Calculated properties

| Compound | System | Functional | Remark | Solute segregation energy, referenced to an interstitial site in bulk Mo (negative values favour segregation) [eV] |
|---|---|---|---|---|
| O at the Σ11 (113)[1-10] symmetric tilt grain boundary in bcc Mo | most stable interstitial site, one solute atom per 0.99 nm² | DFT (r2SCAN) | this method missed its lab check | -2.50 |